Simulation summary

According to DFT (PBE), RbNaTe (P4/nmm) has a modulus of elasticity in shear of 8.5 GPa and a Young's modulus E of 21 GPa.
According to hybrid DFT (HSE06), Pb3TiO6 (R3) has a calculated E_gap of 2.91 eV.
At the r2SCANh level, MgZn3S4 (P3m1) shows an atomic volume of 19.6 Å³ per atom.
According to DFT (r2SCAN), Nd2ZnAl (Fm-3m) has an atomic volume of 25.6 Å³ per atom.
At the DFT (r2SCAN) level, Cs2ClF (P4/mmm) shows an E_f of -2.48 eV atom⁻¹.
According to DFT (r2SCAN), ordered Zr0.5Ti0.5Cu (P3m1) has a maximum magnetic moment on an individual atom of 1.25 μ_B, a Js of 0.00 T, an absolute spin polarisation at the Fermi level of 0.0 % and an energy of the lowest non-ferromagnetic order relative to the ferromagnetic state of -14 meV per magnetic atom.
According to hybrid DFT (HSE06), Ir2SbAsTe2 (P21) has a calculated E_gap of 1.28 eV.
At the r2SCANh level, BaHf(BO3)2 (R-3) shows a net magnetic moment μ of 0.00 Bohr magnetons per atom.
At the r2SCAN+U level, Y2CoPa4O14 (C2/m) shows a maximum magnetic moment on an individual atom of 2.71 μ_B, a Js of 0.00 T and an energy of the lowest non-ferromagnetic order relative to the ferromagnetic state of -1.1 meV per magnetic atom.
At the DFT (r2SCAN) level, Ti2BeP (Pmn21) shows an E_f of -0.93 eV atom⁻¹.
According to DFT (r2SCAN), CaAs (P-62m) has a density ρ of 3.62 g cm⁻³, a ΔE vs. competing phases of -43 meV atom⁻¹ and a cohesive energy per atom of 3.76 eV atom⁻¹.
According to HSEsol, Ga2S3 (P6122) has a calculated E_gap of 3.07 eV. Experiment gives Ga2S3 (Cc) a band gap of 3.2 eV.
At the DFT (r2SCAN) level, HfNiGa (P-62m) shows a compression modulus of 163 GPa.
According to DFT (r2SCAN), Li2PdTl (I4/mmm) has a density ρ of 8.29 g cm⁻³, a ΔE vs. competing phases of 33 meV atom⁻¹ and a D(EF) of 0.29 per eV per atom.
According to r2SCAN+U, LiVOF3 (P21) has a calculated E_gap of 1.07 eV.
At the hybrid DFT (HSE06) level, AuBF4 (Ccc2) shows a calculated E_gap of 2.45 eV.
At the hybrid DFT (HSE06) level, BaSr2SnS4 (P4/mmm) shows a calculated direct gap Eg^dir of 1.12 eV.
According to DFT (r2SCAN), NiMn2NbO6 (P1) has a density ρ of 5.48 g cm⁻³ and a cohesive energy per atom of 5.60 eV atom⁻¹.
At the DFT (PBE) level, Ba2LuBiO6 (R-3) shows an atomic volume of 15.9 Å³ per atom.
At the r2SCAN+U fit to orders, Monte Carlo level, Rb2NiPdF6 (I4/mmm) (transition: Néel) shows a T_N from exchange constants fitted to spin-configuration energies of 29 K.
According to a study of an altermagnet's splitting in HSE06 (with r2SCAN+rVV10's k-mesh correction), calcite-type FeBO3 (remark: from a coarse k-mesh) has a HSE06-calculated average altermagnetic (AM) splitting of opposite-spin bands of 0.060 eV.
According to DFT (r2SCAN), GdPtAu (Pnma) (transition: Néel) has an energy cost of spin disorder of 4 meV per spin, a fraction of the local moment magnitude retained in the spin-disordered state of 100 % and a P(spin-disordered) − P(spin-ordered) of 0.0 GPa.
At the r2SCAN+rVV10 level, TaNbSe (P4/nmm) shows a net magnetic moment μ of 0.00 Bohr magnetons per atom.
At the hybrid DFT (HSE06) level, SrAuSb (P63/mmc) shows a calculated E_gap of 0.00 eV.